Computed values

Task: estimate the r²SCAN result for the (001) surface of epsilon1-Cu3Ge (Pmmn) (9.0 Å thick film).
Answer: DOS within ~0.2 eV of E_F 0.308 states/eV per atom